First-principles data

reaction Rh(acac)(cod)* → Rh(CH3C(O)CHC(CH2)O)(cod)* + H* on Rh(211), acac: acetylacetonate, cod: 1,5-cyclooctadiene / optB88-vdW//rev-vdW-DF2 (remark: this method puts whole depositions too far uphill) / energy change of the surface reaction, each species adsorbed on its own: -0.90 eV
a-InGaZnO₄ cooled at a rate of 3 × 10¹² K/s, Ga atom (bonded to 5 O; to 4 O without the defect; 3.67 Å from the defect) at an O vacancy (charge 0; the missing O was bonded to 2 In and 1 Zn; nearest metals In at 1.8 Å, In at 1.9 Å, Zn at 2.0 Å, Ga at 3.0 Å and Zn at 3.4 Å) / HSE06 on r²SCAN geometries (remark: such values missed their lab check; a learned potential made the glass) / ⁷¹Ga NMR quadrupolar coupling parameter C_Q: -15.9 MHz
the reaction Al(C2H5)Br2* → AlBr2* + C2H5* on Al-terminated Al3Ti(110) / optB88-vdW//rev-vdW-DF2 (remark: this method puts whole depositions too far uphill) / energy change of the surface reaction, each species adsorbed on its own: 0.27 eV
Ni-site Al in the Σ5 (310)/[001] symmetric tilt GB of NiAl with the CsCl structure, 3.86 solute atoms per nm² / PBEsol + Landauer transport (remark: the same calculation in r2SCAN missed its lab check on pure metals' clean boundaries; the solute changed the boundary's structure; may not be converged) / solute-induced increase in specific grain boundary resistance: 0.244 fΩ m² / resistance-area product: 0.800 fΩ m² / mean reflection coefficient for electrons: 44.6 % / G/A (Landauer): 0.5573 ×10¹⁵ S/m²
perovskite SmScO3, stress-free, space group Pnma, pseudocubic axes a ≤ b ≤ c, single domain at 0 K and fixed strain / DFT (PBEsol) / total (electronic + ionic) dielectric constant along a: 26.3 / static permittivity ε_b: 24.6 / static dielectric constant along c: 24.6
RP-type layered perovskite Sr₂TiO₄, (001) film at +2% biaxial strain, space group I4/mmm / DD-PBE0 on r²SCAN+rVV10 geometries (remark: not checked against measurements) / computed VBM–CBM gap: 3.71 eV
the gas-phase dissociation SnH2Ph⁻ → SnH2⁻ + Ph / ωB97M-V//ωB97X-D3(BJ) (remark: not checked against measurements) / dissociation energy at 0 K: 3.02 eV
amorphous Ga-Zn oxide (Ga:Zn = 5:1), Ga atom (bonded to 5 O at 1.83 to 2.07 Å), defect-free, quenched sample 1 / r²SCAN with semicore states (remark: such values missed their lab check; a learned potential made the glass) / ⁷¹Ga NMR quadrupolar coupling parameter C_Q: -26.2 MHz
non-crystalline HfO₂ with 6.7 surface OH groups per square nanometer, reaction O-H* + HfI4 → O-HfI3* + HI at a full inhibitor layer of acetylacetone (enol) (bound by Hacac + OH* → C5H7O2* + H2O; 3.3 per nm²), 1.19 nm² cell, gas at 10 Pa / transition-state theory on ωB97M-V//r²SCAN+rVV10 (remark: not checked against measurements; a surface atom is drawn up, over an unknown barrier; one patch of a glass that a learned potential made; with estimated vibrations) / E_A (Arrhenius) for volatile product desorption at 250 °C: 0.31 eV / log10 of the desorption rate constant of the gaseous product in s⁻¹ at 250 °C: 12.5
*SiClN(CH₃)₂ → *N(CH₃)₂ + *SiCl on the Si-terminated (101̄2) facet of NbSi₂ / optB88-vdW//rev-vdW-DF2 (remark: the same calculation in rev-vdW-DF2 missed its lab check) / intrinsic activation energy of the surface step, from the adsorbed reactant: 0.41 eV
a-As₂Se₃, reaction As-Se + H2O → As-OH + H-Se of one molecule with one As-Se bond, at one 2.4 Å bond picked as typical, with the attacked As bonded to 3 Se, and the leaving Se to 1 Se and 1 As at an angle of 97° to the bond / r²SCAN+rVV10 (remark: not checked against measurements; a learned potential made the glass) / pre-reactive complex energy relative to the separated reactants (free molecule and empty glass): -0.53 eV
SiHMe3 adsorbed on bare TiN(111), ending in Ti, coverage 1.08 per nm², intact / r²SCAN+rVV10 (remark: this method missed its lab check; the slab's magnetism is unchecked; the slab's magnetism is probably much exaggerated; at best metastable, as a reacted form is lower in r2SCAN+rVV10) / adsorption energy, defined as E(adsorbate/surface) − E(surface) − E(free adsorbate): -1.02 eV
reaction Al(N(CH3)2)(iPr-amd)* → Al(N(CH3)2)* + iPr-amd* on Al-terminated θ-CuAl2(001), iPr-amd: N,N'-diisopropylacetamidinate / rev-vdW-DF2 (remark: this method puts whole depositions too far uphill) / energy change of the surface reaction, each species adsorbed on its own: 0.15 eV
gaseous CrF3, name: chromium trifluoride / binary-encounter-Bethe (BEB) theory on Hartree-Fock orbitals with an ωB97M-V threshold (remark: not checked against measurements; Hartree-Fock's electronic state may differ from DFT's) / peak electron-impact TICS: 5.58 Å² / electron energy at the peak of the ionisation cross section: 128 eV
non-crystalline SiO₂ with 4.1 surface OH groups per square nanometer, reaction OH* + EtOH → OEt* + H2O (EtOH = ethanol), 1.45 nm² cell / HSE06-D3(BJ)//r²SCAN+rVV10 (remark: r2SCAN+rVV10 missed its lab check on barriers; a higher saddle may lie on the way; one patch of a glass that a learned potential made; the saddle covers only part of the step; the slab has a lower form) / transition-state energy relative to the adsorbed state: 1.50 eV / saddle-point energy relative to the isolated reactants: 0.49 eV
WOCl₄ surface species on an WSi₂(112) slab (tetragonal, Si-terminated) / detailed balance with unit sticking on optB88-vdW//rev-vdW-DF2 (remark: the same calculation in rev-vdW-DF2 missed its lab check on binding energies; some starts fell apart, so it may be short-lived) / log10 of the desorption rate constant in s⁻¹ at 200 °C: -7.5 / log10 of the desorption rate constant in s⁻¹ at 300 °C: -3.2 / log10 of the desorption rate constant in s⁻¹ at 400 °C: -0.2